- In5PAs4 (I-4): MACE-MPA-0 (machine-learned potential) elastic stiffness c44 32.86 GPa